## cesium thallium trichloride (CsTlCl3) (No. 225), uniaxial strain ε = -1% along [110]
PET-OMAD-S (machine-learned potential) results
strain energy: 0.055 meV/atom
σ (uniaxial, tension positive): -0.072 GPa

## PbSrTi2O6 (P4/mmm)
r2SCAN meta-GGA results
mean atomic volume: 12.1 Å³/atom

## scandium aluminum antimonide (Sc2AlSb3) (No. 187)
DFT (PBEsol) results
lattice parameter along the a axis: 4.132 Å
cell parameter along the c axis: 9.881 Å
crystallographic density D_x: 5.480 g/cm3
average nearest-neighbor distance ⟨d_NN⟩: 2.884 Å

## molybdenum (Mo) (No. 229), +2.4% (001) biaxial strain
DFT (PBE) results
crystallographic density D_x: 9.793 g/cm3
average nearest-neighbor distance ⟨d_NN⟩: 2.766 Å
shortest Mo–X distance (X in the first shell): 2.766 Å
distance from molybdenum to the furthest atom in its first coordination sphere: 2.766 Å
ε_⊥ (normal to the (001) plane): -1.487 %
measured: unstrained Mo (Im-3m): density 10220 kg/m³ (>99% pure)

## ReVS4 (P-3m1)
optB86b-vdW results
remark: doubtful: it includes the strain energy of another functional's geometry
formation enthalpy: -0.74 eV atom⁻¹

## Cd2ZnS2Se (No. 44), -2.4% (010) biaxial strain, out-of-plane dimension fixed
DFT (PBE) results
lowest zone-centre optic mode frequency (negative when imaginary): 43.77 1/cm

## Fe5Co2Pt2Ni intermetallic (No. 123), uniaxial strain ε = -2% along [110]
DFT (PBEsol) results
mean lateral strain ε_lat: 0.751 %

## Mn3Al intermetallic (No. 139)
revPBE results
calculated energy gap: 0.00 eV

## indium gallium aluminum nitride (In3GaAl2N6) (No. 156)
PET-OMat-S (machine-learned potential) results
lowest zone-centre optic mode frequency (negative when imaginary): 56.49 1/cm

## lutetium scandium germanide (Lu2Sc2Ge3) (No. 187), at 6 gigapascals
DFT (PBEsol) results
lattice parameter along the a axis: 4.414 Å
cell parameter along the c axis: 9.586 Å
crystallographic density D_x: 6.752 g/cm3
average nearest-neighbor distance ⟨d_NN⟩: 2.613 Å
average Ge-site bond length (first coordination sphere): 2.699 Å

## CdMgSSe (P3m1), +1.5% biaxial strain in the (11-20) plane, other dimensions held
DFT (PBE) results
electron band mass: 0.16 m_e

## Na3AgO3 (P42/mnm)
PBE0 results
calculated energy gap: 3.84 eV